DFT results

PBEsol+DMFT gives Be_{Ni} in L12 Ni3Mn (sublattice concentration 1/24) a maximum PM-phase persistent d-shell moment of 3.339 Bohr magnetons and a largest instantaneous d-electron local moment of 3.541 Bohr magnetons. PBEsol+DMFT gives cubic Fe2HfGe (No. 225) a maximum PM-phase persistent d-shell moment of 0.058 Bohr magnetons and a largest instantaneous d-electron local moment of 1.615 Bohr magnetons. PBEsol+DMFT predicts that the cubic Ni6BSn2 (111) surface (No. 225) (film thickness 17.4 Å) has a maximum PM-phase persistent d-shell moment of 0.089 Bohr magnetons, a largest instantaneous d-electron local moment of 1.010 Bohr magnetons and a mass enhancement m*/m of 1.348. PBEsol+DMFT predicts that KRbMnF5 (Pmmm) has a maximum PM-phase persistent d-shell moment of 3.913 Bohr magnetons and a largest instantaneous d-electron local moment of 3.965 Bohr magnetons. PBEsol+DMFT predicts that Pb substituting for Bi in Pd3Bi2MnO8 (P-1) (1 in 4) has a maximum PM-phase persistent d-shell moment of 2.945 Bohr magnetons and a largest instantaneous d-electron local moment of 3.130 Bohr magnetons. PBEsol+DMFT predicts that the hexagonal AlCrTaC (10-10) surface (No. 186) (film thickness 5.1 Å) has a maximum PM-phase persistent d-shell moment of 2.608 Bohr magnetons and a largest instantaneous d-electron local moment of 3.095 Bohr magnetons. PBEsol+DMFT gives Pt substituting for Fe (12-fold site) in Fe5Al8 (I-43m) (1 in 10) a maximum PM-phase persistent d-shell moment of 1.468 Bohr magnetons and a largest instantaneous d-electron local moment of 2.121 Bohr magnetons. PBEsol+DMFT predicts that Se substituting for S (site 1 of 3) in La3MnGaS7 (P63) (1 in 14) (remark: not the ground state) has a maximum PM-phase persistent d-shell moment of 4.700 Bohr magnetons and a largest instantaneous d-electron local moment of 4.732 Bohr magnetons. PBEsol+DMFT gives monoclinic V3BaO8 (No. 11) a maximum PM-phase persistent d-shell moment of 0.920 Bohr magnetons and a largest instantaneous d-electron local moment of 1.594 Bohr magnetons. PBEsol+DMFT gives marcasite-type RuP2 a maximum PM-phase persistent d-shell moment of 0.044 Bohr magnetons and a largest instantaneous d-electron local moment of 1.385 Bohr magnetons. PBEsol+DMFT predicts that monoclinic Ni4MnSi4Ge2 (No. 5) has a maximum PM-phase persistent d-shell moment of 3.668 Bohr magnetons and a largest instantaneous d-electron local moment of 3.793 Bohr magnetons. PBEsol+DMFT gives the tetragonal Zn2NiSc3 (110) surface (No. 123) (film thickness 4.6 Å) a maximum PM-phase persistent d-shell moment of 0.045 Bohr magnetons, a largest instantaneous d-electron local moment of 1.018 Bohr magnetons and a mass enhancement m*/m of 1.014. PBEsol+DMFT predicts that Mn substituting for Co (site 1 of 2) in MgCo (Fd-3m) (1 in 12) has a maximum PM-phase persistent d-shell moment of 2.485 Bohr magnetons and a largest instantaneous d-electron local moment of 2.900 Bohr magnetons. PBEsol+DMFT predicts that neutral V_{Au} (site 1 of 4) in tetragonal Au9MnMg2 (No. 123) (24-atom supercell) has a maximum PM-phase persistent d-shell moment of 3.835 Bohr magnetons and a largest instantaneous d-electron local moment of 3.886 Bohr magnetons. PBEsol+DMFT gives Al_{Co} in trigonal Co2CdF6 (No. 162) (sublattice concentration 1/6) a maximum PM-phase persistent d-shell moment of 2.940 Bohr magnetons and a largest instantaneous d-electron local moment of 2.950 Bohr magnetons. PBEsol+DMFT gives a neutral Sn-on-Ti antisite (site 2 of 2) in ZrTi2SnS8 (P2/m) (24-atom cell) a maximum PM-phase persistent d-shell moment of 0.046 Bohr magnetons and a largest instantaneous d-electron local moment of 1.418 Bohr magnetons.